{"compound": "amorphous ternary oxide containing indium and zinc in a mole ratio of 5 to 1", "system": "O atom (bonded to 4 In; 2.98 Å from the defect) at an O vacancy holding one H (charge +1; as H on metal; the missing O was bonded to 3 In; nearest metals In at 2.1 Å, In at 2.3 Å, In at 2.4 Å, Zn at 3.1 Å and In at 3.8 Å)", "method": "r²SCAN", "remark": "such values missed their lab check; a learned potential made the glass", "¹⁷O quadrupole coupling constant (C_Q) [MHz]": -2.46, "quadrupole asymmetry parameter η": 0.61}
{"compound": "amorphous ternary oxide containing gallium and zinc in a mole ratio of 2 to 1", "system": "O atom (bonded to 3 Ga; 2.84 Å from the defect) at an O vacancy (charge 0; the missing O was bonded to 2 Ga and 1 Zn; nearest metals Ga at 1.5 Å, Ga at 1.6 Å, Zn at 3.3 Å, Ga at 3.3 Å and Ga at 3.5 Å)", "method": "r²SCAN", "remark": "such values missed their lab check; a learned potential made the glass", "¹⁷O quadrupole coupling constant (C_Q) [MHz]": 4.83, "quadrupole asymmetry parameter η": 0.30}
{"compound": "amorphous In2O3", "system": "O atom (bonded to 3 In; 2.75 Å from the defect) at interstitial H (charge -1; as a hydroxyl; nearest metals In at 2.5 Å, In at 2.6 Å, In at 2.8 Å, In at 2.9 Å and In at 3.0 Å)", "method": "LAK on r2SCAN geometries", "remark": "such values missed their lab check; a learned potential made the glass; it may ionize in a larger cell; metals trap two of the electrons, and in HSE06 such forms are almost never as stable as charge +1; includes a lasting rearrangement of the glass", "¹⁷O quadrupole coupling constant (C_Q) [MHz]": 4.78}
{"compound": "a-InGaZnO4 (cooling rate 3 K/ps)", "system": "O atom (bonded to 1 In, 1 Ga and 2 Zn at 1.85 to 2.23 Å), defect-free, quenched sample 6", "method": "HSE06 on r2SCAN geometries", "remark": "such values missed their lab check; a learned potential made the glass", "¹⁷O quadrupole coupling constant (C_Q) [MHz]": -2.40}